Calculated properties

HSE06 ΔSCF on r2SCAN geometries run on c-Si, nearest-neighbor Bi_{Si}–Sb_{Si} pair, charge 0, atom: Bi with 3 Si at 2.64 to 2.65 Å and 1 Sb at 3.14 Å, part of the defect (remark: such values missed their lab check, which had only other elements; one k-point can split like atoms by about 0.3 eV; the frozen core may make Bi's shifts too large) finished: Bi 4f core-level shift with respect to Bi_Si in the +1 charge state = -0.95 eV